r2SCAN meta-GGA predicts that MoGe (P213) has a magnetization M of 0.00 μB/atom.
r2SCAN meta-GGA gives ErPtCu4 (R3m) (remark: 4f moments left out) a magnetization M of 0.00 μB/atom.
r²SCAN+rVV10 gives Th2OsSi2 (C2/m) a magnetization M of 0.00 μB/atom.
r2SCAN meta-GGA gives V2RuGe (F-43m) a magnetization M of 0.48 μB/atom.
DFT (PBEsol) predicts that Y2Ir2Al (Immm) has a magnetization M of 0.00 μB/atom.
r2SCAN meta-GGA gives Ti3C2 MXene (P63/mmc) a magnetization M of 0.00 μB/atom.
DFT (PBEsol) predicts that Hf3Si2 (P4/mbm) has a magnetization M of 0.00 μB/atom.
r2SCAN meta-GGA gives Sr7RhRu8F48 (P1) (remark: the magnetic order is undecided) a magnetization M of 0.11 μB/atom.